Simulation summary

- dried amorphous SiO2, with strained, exposed Si and 1.4 free OH per nm², Si atom (in C8H11O2Si; bonded to 2 O and C, and to O of the surface) of reacted SiPh(OMe)3 (split into C8H11O2Si (on O) and CH3O (on Si)), coverage 0.69 per nm²: PBEsol ΔSCF on r2SCAN+rVV10 geometries (remark: not checked against measurements; one small patch, and a learned potential made the glass; the surface is metastable, as it has a lower form; other products may be lower) core-level Si 2p3/2 binding-energy shift (relative to Si bonded to 3 O and C in gaseous SiPh(OMe)3) -0.38 eV